Calculated properties

Calculations on interfacial Co at coincident Ru(0001)/TaN(0001) (WC type, Ta-terminated) (most stable site, one solute atom per 1.01 nm², matched at 16:13 surface cells, rotated by 13.9°, TaN strained by 2.2% and 2.2%) with r2SCAN (remark: an idealized interface, with no sites tried inside the TaN) yield a shortest Co-Ta distance from the solute of 2.47 Å, a shortest Co-Ru distance from the solute of 2.48 Å, a Bader charge of the Co solute of -0.06 e, a Hirshfeld magnetic moment of the Co solute of 1.36 μB and a Voronoi volume of the Co solute of 13.2 Å³.